Task: estimate the r2SCAN result for the Σ53 (6-41)[11-2] symmetric tilt grain boundary in bcc Mo.
Answer: maximum interstitial hole radius (hole center to nearest nucleus) 2.22 Å

Q: What does HSE06 give for interstitial N in monoclinic Ga2O3 (charge +2, spin 1/2, about C1 symmetry, nucleus: O with 1 N at 1.30 Å and 2 Ga at 1.99 to 2.17 Å, 1.3 Å from the atom with the most spin)?
A: The integrated p spin density inside the atomic PAW sphere is 0.108 electrons.

Task: estimate the r2SCAN+rVV10//rev-vdW-DF2 result for bond scission in adsorbed HCN yielding CN* + H* on the Ni/Si termination of NiSi(010) (Miller indices for b < a < c) (remark: the same calculation in rev-vdW-DF2 missed its lab check; the surface itself rearranges).
Answer: forward activation barrier from the adsorbed reactant 1.27 eV and energy of the activated complex relative to the reactant in the gas phase -0.80 eV

Q: What does DD-r2SCAN give for a Ge vacancy next to N at a substitutional site in Ge (overall spin moment 1 μB when the defect charge is -2, 0 μB when it is -3) (remark: depends on the cell's size; such values missed their lab check)?
A: The vertical optical ionization energy, electron to the conduction band, initial charge state -3 is 0.17 eV and the vertical emission energy for radiative hole capture at charge state -3 is 0.54 eV.

Task: estimate the r2SCAN+rVV10 result for Ruddlesden-Popper Ca4Sn3O10 (stress-free, space group P21/c) (remark: not checked against measurements; the Ruddlesden-Popper cell can't hold tilts that may lower it).
Answer: relative contribution of O orbitals to the VB edge 0.93, CBM O fraction 0.50, CBM Sn fraction 0.38 and CBM Ca fraction 0.12

Task: estimate the rev-vdW-DF2 result for a parallel bilayer of H-WTe2 on H-MoTe2 in AbA BcB stacking (registry given bottom first, anions in caps, strained to a shared lattice constant a) (remark: not checked against measurements).
Answer: valence band maximum with respect to the top-surface vacuum level -4.905 eV and CB edge position vs. top vacuum level -3.971 eV

Task: estimate the HSE06 (partly with r2SCAN force constants) + T-matrix and Boltzmann transport result for a substitutional Ta impurity at the C site in beta-SiC (defect charge +1, Ta in a relaxed off-site position, scattering by free carriers excluded, 1e20 defects per cm³) (remark: the same calculation in r2SCAN missed its lab check on dopants that give free carriers; the defect's scattering is probably a little low; may not be converged in the phonon mesh; from a small supercell, whose images affect the defect strongly).
Answer: phonon thermal conductivity at 200 K 155 W/m·K, phonon thermal conductivity at 400 K 113 W/m·K and phonon thermal conductivity at 600 K 90.0 W/m·K

Task: estimate the r2SCAN-D4//ωB97X-D3(BJ) result for SiH3⁻ formation via Ge atom loss upon electron attachment to gas-phase Ge(SiH3) (remark: not checked against measurements; an atom's spin-orbit lowering may be too small).
Answer: thermodynamic energy threshold E_thr at 0 K 1.03 eV

Q: What does RPBE//rev-vdW-DF2 give for the conversion of Al(CH3CH(CH2)CH3)F2(ad) to Al(CH3CH(CH2)CH3)F(ad) + F(ad) on the mixed Al/Rh termination of RhAl(110) (remark: this method puts whole depositions too far uphill)?
A: The ΔE of reaction with adsorbates at infinite separation is 0.54 eV.

Task: estimate the r2SCAN+rVV10 result for tetragonal (P42/nmc) HfO2 doped with 6.25 at.% Sn (cation basis) (epitaxial constraint: polar phase (111), biaxial strain -2%, orientation of lowest energy for this phase, 1 SQS, Hf30Sn2O64) (remark: the tetragonal cell is distorted, and is tetragonal only on average).
Answer: effective coordination number around Sn 5.5, average bond distance of Sn to its bonded neighbors 2.076 Å, effective coordination number around Hf 6.3, average bond distance of Hf to its bonded neighbors 2.120 Å, effective coordination number around O 3.2 and average bond distance of O to its bonded neighbors 2.121 Å

Task: estimate the PBEsol result for K1 P2 Rh2 (I4/mmm) (at the r2SCAN equilibrium geometry).
Answer: product of bulk resistivity and electron mean free path for current along a, with constant mean free path 16.5 ×10⁻¹⁶ Ω m², ρλ along the c axis at constant λ 212 ×10⁻¹⁶ Ω m² and constant-mean-free-path ρλ (harmonic mean over the three principal axes) 23.8 ×10⁻¹⁶ Ω m²

Task: estimate the B3LYP-D4/C-PCM with 12 explicit outer waters result for the aqueous [PtCl5(OH)]²⁻ ion (octahedral, S = 0).
Answer: average first-shell Pt–Cl distance 2.367 Å, ⟨r(Pt–OOH)⟩ 2.029 Å, total number of HBs donated to the outer solvating waters 0.00 and H-bond count with outer waters (solute as acceptor) 6

Task: estimate the LAK result for La3MgBi5 (P63/mcm) (r2SCAN structure) (remark: without dispersion, so weakly bound layers or chains may lie too far apart).
Answer: average Fermi velocity 4.47 ×10⁵ m/s

Q: What does RPBE on rescaled r2SCAN geometries give for a freestanding 0.77-nm-thick (100)-oriented thin film of Ir (Fm-3m) (4 atomic layers thick, top surface covered by an ordered fluorine overlayer at 6.7 atoms nm⁻²) (remark: not checked against measurements)?
A: The energy of adsorption per fluorine atom from 1/2 F2, negative when bound, neglecting zero-point vibrations is -2.41 eV.

Task: estimate the r2SCAN+rVV10//rev-vdW-DF2 result for the reaction SiCH3* + H* → CH4* + Si* on Si-terminated TiSi(210) (axes b < c < a) (remark: not checked against measurements).
Answer: ΔE of reaction with adsorbates at infinite separation -0.17 eV

Q: What does PBE0-D3(BJ)//ωB97X-D3(BJ) give for the reactant complex of the gas-phase reaction HN(CH3)2 + Si(OH)3(Si(OH)3) → SiH(OH)3 + Si(OH)3(N(CH3)2) (singlet; second reactant: a molecular model of an oxygen vacancy, which is an Si-Si bond; surface modeled: silica) (remark: not checked against measurements)?
A: The H(298 K) − ΣH(free reactants, 298 K) is -52.7 kJ mol⁻¹.